Computed values

At the r²SCAN level, an In atom (neighbours O at 2.06, 2.07, 2.09 and 2.30 Å; H at 1.80 Å; nearest metal Zn at 2.98 Å; 1.8 Å from the defect) at an O vacancy holding one H (charge +1; as H on metal; the missing O was bonded to 2 In and 2 Zn; nearest metals In at 2.0 Å, Zn at 2.2 Å, In at 2.2 Å, Zn at 2.3 Å and Ga at 3.4 Å) in amorphous InGaZnO4 with a low mass density of 5.24 g cm⁻³ (remark: not checked against measurements; a learned potential made the glass; without the cell's charged background, about 0.2 eV higher per unit of positive charge; with the core hole its sign may differ) shows an initial-state In 1s binding-energy shift (relative to its element's mean in the defect-free film) of 0.07 eV and an initial-state In 1s binding-energy shift (relative to the same atom without the defect) of 0.43 eV.
At the HSE06 on r2SCAN+rVV10 geometries level, rutile TiO2 with 2 La for Ti and 1 O vacancy in 8 formula units (lowest arrangement found, (001) film at -2% biaxial strain, space group P1) (remark: not checked against measurements; the rutile cell is partly reconstructed) shows a computed band gap of 4.4 eV.